the H-loss step CH3C(O)CHCCH2* → CH3C(O)CHCCH* + H* on the ScSi(010) slab (Sc/Si-terminated, bulk cell edges c < a < b) was studied in RPBE//rev-vdW-DF2, where its activation barrier from the adsorbed reactant equals 1.14 eV and its energy of the transition state relative to the gas-phase reactant equals -1.40 eV.

the reaction TaBr5* → TaBr4* + Br* on Si-terminated TaSi2(10-12) precovered with 6.5 Br per nm² (1.53 nm² cell) was studied in optB88-vdW//rev-vdW-DF2 (remark: the same calculation in rev-vdW-DF2 missed its lab check on clean surfaces' barriers; only an estimate, as no saddle converged), where its activation barrier from the adsorbed reactant equals 1.46 eV and its energy of the transition state relative to the gas-phase reactant equals 0.78 eV.

Within rev-vdW-DF2, the loss of one O atom from adsorbed MoO2I2 to the Mo(321) surface, leaving MoOI2* and O*, at a CH3 precoverage of 7.2 per nm² (surface cell area 1.11 nm²) (remark: this method missed its lab check on clean surfaces' barriers; the layer rearranges into a higher form than its reference, and a lower one may exist; the saddle has no imaginary mode on a rigid slab; the search may have missed a lower arrangement of the layer) is found to have an activation barrier from the adsorbed reactant of 0.51 eV.

Cl loss from Si2Cl6* to give SiCl2SiCl3* and Cl* on the Si-terminated (110) facet of Mo3Si already carrying 14.8 F adatoms per nm² (surface cell area 1.35 nm²) was studied in optB88-vdW//rev-vdW-DF2 (remark: the same calculation in rev-vdW-DF2 missed its lab check on clean surfaces' barriers; the surface itself rearranges; the layer rearranges into a lower form than its reference; the layer has a lower arrangement that the search missed; counts from the reactant's rearranged layer; the top may be too high, as its layer is in a higher form than the reactant's; may include a further rebuilding of the surface; a lower path may have been missed), where its activation barrier from the adsorbed reactant equals 2.48 eV.